{"compound": "Ag3 Se1 Te1", "space_group": "#155", "method": "r²SCAN", "shear modulus G [GPa]": 16, "Young's modulus [GPa]": 43}
{"compound": "Ga1 Nb3 O9", "space_group": "#26", "method": "r2SCAN, of the electrons alone, at long wavelengths", "birefringence Δn": 0.183, "real part of the refractive index": 2.261}
{"compound": "B1 Er1 Ni1 Rh2", "space_group": "#123", "method": "r2SCAN, at 300 K with vibrations", "mean atomic volume at T = 300 K (r²SCAN, lattice vibrations included) [Å3/atom]": 13.76}
{"compound": "Fe2 Mg1 O6 Pd1", "space_group": "#146", "method": "r²SCAN", "V/N [Å3/atom]": 10.3}
{"compound": "O15 Sr3 Ta4 Ti1(1 1 0) surface", "space_group": "#7", "method": "r²SCAN", "specific surface energy [J/m^2]": 1.21}
{"compound": "Lu2 O5 Zr1", "space_group": "#63", "system": "temperature: 300, grain: 20, mass of: Lu, mass: 27.0", "method": "Boltzmann equation in r2SCAN, with Lu's mass set to 27", "average lattice thermal conductivity at 300 K (BTE, r2SCAN) with the atomic mass of one element changed [W/m-K]": 13.32, "largest eigenvalue of κ_lat (r2SCAN, phonon BTE, T = 300 K, one element's mass altered) [W/m-K]": 15.50, "r2SCAN BTE phonon thermal conductivity κ_ph in the direction of poorest heat conduction at 300 K, with one element assigned a different mass [W/m-K]": 9.68, "lattice thermal conductivity anisotropy κ_max/κ_min at 300 K with one element's mass changed (BTE, r2SCAN)": 1.60, "isotopically pure average lattice thermal conductivity at 300 K (r2SCAN, BTE, one element's mass changed) [W/m-K]": 13.42, "mean fractional linewidth ⟨Γ/ω⟩ at T = 300 K from the phonon BTE (r2SCAN, one element assigned a different mass) [%]": 1.43}
{"compound": "Cd3 O4 Sr1", "space_group": "#44", "system": "temperature: 300, mass of: Sr, mass: 40.1", "method": "Boltzmann equation in r2SCAN, with Sr's mass set to 40.1", "average lattice thermal conductivity at 300 K (BTE, r2SCAN) with the atomic mass of one element changed [W/m-K]": 4.94, "largest eigenvalue of κ_lat (r2SCAN, phonon BTE, T = 300 K, one element's mass altered) [W/m-K]": 7.76, "r2SCAN BTE phonon thermal conductivity κ_ph in the direction of poorest heat conduction at 300 K, with one element assigned a different mass [W/m-K]": 3.19, "lattice thermal conductivity anisotropy κ_max/κ_min at 300 K with one element's mass changed (BTE, r2SCAN)": 2.44, "isotopically pure average lattice thermal conductivity at 300 K (r2SCAN, BTE, one element's mass changed) [W/m-K]": 4.97, "mean fractional linewidth ⟨Γ/ω⟩ at T = 300 K from the phonon BTE (r2SCAN, one element assigned a different mass) [%]": 6.13}
{"compound": "Al1 Cr4 Se8", "space_group": "#216", "method": "r²SCAN", "magnetic moment per atom [μ_B/atom]": 0.85}
{"compound": "Ir8 Mn1(2 1 1) surface", "space_group": "#139", "method": "r²SCAN", "work function φ [eV]": 4.96}
{"compound": "Bi1 Ga2 S4", "space_group": "#126", "method": "strained cells' stresses (r2SCAN)", "longitudinal elastic constant c_l (input to AMSET) [GPa]": 51}
{"compound": "Cu1 Ge1 N1 O1(1 0 0) surface", "space_group": "#26", "method": "r²SCAN", "specific surface energy [J/m^2]": 1.55}
{"compound": "KSc3Se4", "space_group": "R-3m", "method": "r²SCAN", "shear modulus G [GPa]": 34, "Young's modulus [GPa]": 85}